Calculated properties

gas-phase ion-pair formation e⁻ + GaMe(PH3) → Ga(PH3)⁺ + CH3⁻ + e⁻ by PBE0-D3(BJ)//ωB97X-D3(BJ) (remark: not checked against measurements) -> thermochemical onset at 0 K 7.92 eV
SiH3Cl* → SiH3* + Cl* on the Si-terminated C54-TiSi2(111) surface by rev-vdW-DF2 (remark: this method missed its lab check) -> apparent activation barrier, referenced to the gas-phase reactant -0.07 eV
oxidative addition reaction RhCl3 + HI → RhHCl3I in the gas phase by r²SCAN-D4 on a saddle from the learned potential OrbMol-v2 (remark: not checked against measurements; DFT didn't confirm this saddle; a ground state's spin is unsure) -> transition-state electronic energy relative to the separated reactants (triplet path) -61.3 kJ/mol
amorphous HfO2 with 6.7×10¹⁴ OH/cm², reaction [I]* + HfCl4 → Cl* + [I]HfCl3 at a full inhibitor layer of iodoethane (bound by EtI → C2H5* + I*; 1.7 per nm²), A = 1.19 nm², P = 10 Pa by transition-state theory on optB88-vdW//r²SCAN+rVV10 (remark: not checked against measurements; no saddle was found; one patch of a glass that a learned potential made; the adsorbed product is only the whole precursor, with a bridging ligand; the products lie above the transition state; with estimated vibrations) -> log10 of the net rate per site in s⁻¹ at 150 °C, ignoring competing reactions -15.4, log10 of the net rate per site in s⁻¹ at 250 °C, ignoring competing reactions -8.8, log10 of the net rate per site in s⁻¹ at 350 °C, ignoring competing reactions -5.3
the reaction Ru(C6H6)(chd)* → Ru(cyclo[CH2CHCHCHCHCH])(C6H6)* + H* on Ru/Si-terminated CsCl-type RuSi(110), chd: 1,3-cyclohexadiene by harmonic transition-state theory on RPBE//rev-vdW-DF2 (remark: the reactant is unbound in this method, so this means little) -> log10 k_fwd (s⁻¹) at 200 °C 3.0, log10 k_fwd (s⁻¹) at 300 °C 4.5, log10 k_fwd (s⁻¹) at 400 °C 5.6
gas-phase dissociation GaMe2(PH3)⁺ → GaMe2 + PH3⁺ by ωB97M-V//ωB97X-D3(BJ) (remark: not checked against measurements) -> D(0 K) 4.88 eV
beta-Ga2O3 [C2/m], Cl on O's site, threefold (two octahedral Ga neighbors) O site, charge +1, no free-carrier scattering, 1e20 defects/cm³, averaged over directions by HSE06 (partly with r²SCAN force constants) + T-matrix and Boltzmann transport (remark: the same calculation in r2SCAN missed its lab check on dopants that give free carriers; the defect's scattering is probably a little low) -> lattice thermal conductivity at room temperature with defect scattering from force-constant changes only 14.8 W/(m·K)
a-InGaZnO4 with OH coverage of 6.9 nm⁻², In atom (bonded to 3 Cl, and to 2 O of the surface) of intact adsorbed InCl3, adsorbed at an areal density of 0.86/nm² by r²SCAN ΔSCF on r²SCAN+rVV10 geometries (remark: not checked against measurements; one small patch, and a learned potential made the glass; the surface is metastable, as it has a lower form; partly dissociated, with a bond stretched by over 18%; a bond of the surface opens) -> indium 3d5/2 core-electron binding energy shift (ΔCEBE) from In bonded to 3 Cl in gaseous InCl3 -2.98 eV, initial-state contribution to the In 3d5/2 core-level shift relative to In bonded to 3 Cl in gas-phase InCl3 -1.81 eV, final-state relaxation contribution to the In 3d5/2 chemical shift from indium bonded to 3 chlorine atoms in the free InCl3 molecule -1.17 eV
β-trisilicon tetranitride, N vacancy, charge +3, on the N site with 3 Si at 1.73 Å, atom: N with 3 Si at 1.66 to 1.77 Å, 2.8 Å from the defect by r2SCAN meta-GGA -> ground-state Bader charge of N -2.29 e, change in N Bader charge relative to the perfect crystal 0.02 e
the gas-phase reaction SnMe3(hfac) → SnMe3 + hfac, hfac: hexafluoroacetylacetonato by a collision-limit estimate on r²SCAN-D4//PBE0-D3(BJ) (remark: not checked against measurements) -> upper limit of log10 k∞ (k∞ in s⁻¹) at 200 °C -18.1, upper limit of log10 k∞ (k∞ in s⁻¹) at 300 °C -11.4, upper limit of log10 k∞ (k∞ in s⁻¹) at 400 °C -6.7
clean Cu(100) surface, etch step HCl(g) → Cl (on 4 Cu) + H (on 2 Cu) (HCl breaking its H-Cl bond), 1.01 nm² supercell by r²SCAN+rVV10 (remark: not checked against measurements; a lower path may exist) -> energy barrier from the adsorbed state 0.04 eV, TS energy relative to separated reactants -0.26 eV, E_b,rev 1.56 eV, overall activation barrier (maximum energy increase from any state to a subsequent one) 0.04 eV
gas-phase silyl-transfer TS leading from the reactants Zn(C2H5)2 and Si2H6 to the products Zn(C2H5)(SiH3) and SiH3CH2CH3, singlet PES by ωB97X-D3(BJ) -> magnitude of the imaginary vibrational frequency 212 cm⁻¹, Zn···Si separation in the additional bonding contact between the reactants 2.42 Å, MBO(Zn–Si) for the additional bond between reactants 1 and 2 0.42, Hirshfeld charge of the first reactant fragment 0.10 e
titanium monosilicide (TiSi) [No. 62], Ge replacing Si by r2SCAN meta-GGA (remark: not checked against measurements) -> relative formation energy of Ge (most stable site = 0) under extreme Ti-rich conditions, at which a native defect forms at no energy cost 0.00 eV, relative formation energy of Ge (most stable site = 0) under extreme Si-rich conditions, at which a native defect forms at no energy cost 0.16 eV, relative formation energy of Ge (most stable site = 0) at chemical potentials midway between the two limits 0.00 eV
gas-phase dissociative ionization e⁻ + tBuOH → (CH3)2COH + CH3⁺ + 2 e⁻, parent molecule: tert-butanol by r²SCAN-D4//ωB97X-D3(BJ) -> thermochemical onset at 0 K 13.35 eV
clean W(110) surface, reaction Mo(CO)6 → Mo(CO)5* + CO* at a full inhibitor layer of 1,2,4-triazole (bound by triazole → C2H3N3*; 2.7 per nm²), surface cell area 1.48 nm² by optB88-vdW//r²SCAN+rVV10 (remark: not checked against measurements; an unconfirmed saddle) -> TS energy relative to separated reactants -0.81 eV, ΔE‡ shift of the TS level by the inhibitor (inhibited − uninhibited, best site on each) 3.69 eV
niobium disilicide (NbSi2) [No. 180], off-center substitutional N at the Nb site by RPBE (remark: not checked against measurements) -> relative formation energy of N (most stable site = 0) under extreme Nb-rich conditions, at which a native defect forms at no energy cost 3.42 eV, relative formation energy of N (most stable site = 0) under extreme Si-rich conditions, at which a native defect forms at no energy cost 0.00 eV, relative formation energy of N (most stable site = 0) at chemical potentials midway between the two limits 1.32 eV
the gas-phase reaction P(CF3)3 → P(CF3)2 + CF3 by CCSD(T)//PBE0-D3(BJ) -> bond dissociation enthalpy at 298 K 286.7 kJ/mol
hafnium zirconate (HfZrO4) [No. 7], Si replacing Hf adjacent to an O vacancy, polar orthorhombic phase, Hf and Zr in alternate (001) planes, charge -2, on the O site with 2 Hf at 2.04 to 2.13 Å and 1 Zr at 2.17 Å, atom: O with 1 Si at 1.74 Å, 1 Hf at 2.08 Å and 1 Zr at 2.37 Å, 1.7 Å from the defect by r²SCAN ΔSCF (remark: such values missed their lab check) -> O 1s BE shift referenced to the same crystallographic site in the pristine host 0.32 eV, O 1s XPS chemical shift vs. the mean of all oxygen sites in the defect-free crystal 0.10 eV, initial-state O 1s binding-energy shift with respect to the corresponding site in the pristine crystal 0.35 eV, screening contribution to the O 1s binding-energy shift with respect to the corresponding site in the pristine crystal -0.03 eV
the aqueous equilibrium [Pd(NH2OH)(H2O)3]²⁺ + NH2OH ⇌ [Pd(NH2OH)2(H2O)2]²⁺ + H2O, ligand, in any protonation state: hydroxylamine by DLPNO-CCSD(T)/CBS//B3LYP-D4 plus ωB97M-V/SMD solvation with no outer waters (remark: the same calculation in ωB97M-V/SMD missed its lab check; the method's mean absolute error on like measurements is 9.5 log units) -> decadic logarithm of the complexation constant at 25 °C 10.3
isolated neutral Mg–Sb diatomic system, energy: CM frame, scattering: classical, potential: repulsive part, state: lowest found by scalar-relativistic r²SCAN (remark: not checked against measurements; the basis may hold a barely bound electron too tightly) -> diffusion cross-section Q⁽¹⁾ at E = 3000 eV 0.537 Å²
isolated neutral Na–Rb diatomic system, lowest electronic state found, relative to the separated-atom limit by scalar-relativistic LDA (remark: not checked against measurements) -> interatomic potential at 3 Å -0.602 eV
the gas-phase dissociation RhF → Rh + F by CCSD(T)//ωB97X-D3(BJ) (remark: not checked against measurements; a ground state's spin is unsure; an atom's spin-orbit lowering may be too small) -> BDE at 0 K 3.95 eV
H2O on fluorinated α-Al2O3(0001), terminal F density 5.1 nm⁻², bridging F density 5.1 nm⁻², molecular adsorption, coverage 0.73 nm⁻² by r²SCAN+rVV10 (remark: a bond of the surface opens) -> shortest bond from adsorbate O to surface Al 1.89 Å, shortest H···F hydrogen-bond distance (adsorbate O-H donor) 1.64 Å, largest change in O-H bond length on adsorption 0.024 Å
reaction Pt(cyclo[CH2CH2CHCHCH2CHCHCH])* → Pt* + cyclo[CH2CH2CHCHCH2CHCHCH]* on Si-terminated PtSi(011) (axes b < a < c) by r²SCAN+rVV10//rev-vdW-DF2 (remark: the same calculation in rev-vdW-DF2 missed its lab check; a much lower path may exist; no saddle, and the path may rise further) -> E_a along the proposed path (from the adsorbed reactant) 1.38 eV
the reaction cyclo[CH2CH2CHCHCH]* → CpH* + H* on Al-terminated γ-TiAl(110) by r²SCAN+rVV10//rev-vdW-DF2 (remark: not checked against measurements; the slab's lower magnetic state isn't used) -> ΔE_rxn (species adsorbed separately) 0.00 eV
O2 adsorbed on fluorinated rutile TiO2(110) with 5.2 terminal and 5.2 bridging F per nm², molecular adsorption, coverage 0.87 nm⁻² by rev-vdW-DF2//r²SCAN+rVV10 (remark: not checked against measurements; depends on the slab's thickness; the surface is metastable, as it has a lower form) -> adsorption energy, negative when adsorption is favourable -0.08 eV
amorphous phase of In-Ga-Zn-O with 1:1:2 cation stoichiometry, O atom (bonded to 3 In and 1 Ga; 3.39 Å from the defect) at interstitial H (charge +1; as a hydroxyl; nearest metals Zn at 2.3 Å, In at 2.6 Å, In at 2.8 Å, Ga at 2.8 Å and Zn at 3.3 Å) by LAK on r²SCAN geometries (remark: such values missed their lab check; a learned potential made the glass) -> ¹⁷O C_Q 1.53 MHz
isolated neutral C–N diatomic system, lowest-energy state found, separate α and β spatial orbitals by scalar-relativistic r²SCAN -> ⟨S²⟩ at 0.6 Å 0.75, ⟨S²⟩ at 0.7 Å 0.76, ⟨S²⟩ at 0.8 Å 0.76, ⟨S²⟩ at 0.9 Å 0.76, ⟨S²⟩ at 1 Å 0.76
interfacial diffusion of O along the Ti-terminated Cu(111)–TiN(111) coincidence boundary, lattices matched 4:3 by surface cells, in-plane rotation 30°, TiN lattice strained to fit by -2.4% and -2.4% by RPBE (remark: the same calculation in r2SCAN missed its lab check; an idealized interface) -> diffusion activation energy along [-101], including any defect formation 0.65 eV, diffusion activation energy along [1-21], including any defect formation 0.65 eV, activation energy in the easiest direction minus the bulk value 0.18 eV, minimum Q_gb plus segregation energy, relative to lattice diffusion -2.68 eV
reaction of H2O2 with In(OH)2(PH2)(H2O) in water to give H2O and In(OH)2(OPH2)(H2O), 1 M in pure H2O, no dissociation, no explicit solvent waters by ωB97M-V/SMD//B3LYP-D4 (remark: checked against only a few measurements) -> free energy of reaction ΔG_r (T = 25 °C) -296.6 kJ/mol, ΔE_rxn (electronic) -312.1 kJ/mol
methylated a-SiO2 slab modeling SiOCH, bearing 2.8 Si-CH3 groups and 1.4 OH groups per nm², reaction OH* + APTES → C9H22NO3Si* + H2O (APTES = (3-aminopropyl)triethoxysilane), surface cell area 1.45 nm² by rev-vdW-DF2//r²SCAN+rVV10 (remark: r2SCAN+rVV10 missed its lab check on barriers; one patch of a glass that a learned potential made; the slab may have a lower form) -> reaction barrier from the adsorbed state 1.58 eV, TS energy relative to separated reactants 0.28 eV
Si3N4-covered Si(001), Si atom (bonded to 1 H at 1.49 Å and 3 Si at 2.32 to 2.33 Å; bonded to the added H; 5.4 Å into the Si from the interface) at a Si vacancy with added 2 H (charge +1; spin moment 1 μB; 3.8 Å into the Si from the interface) in a stack by r²SCAN ΔSCF on HSE06 geometries (remark: atoms' shifts narrowly missed their lab check; one small model of the interface; the mean of any spin-split line; the frozen core made Si's shifts 12% too large in test molecules) -> Si 2p CLS vs. the average BE inside defect-free Si 0.08 eV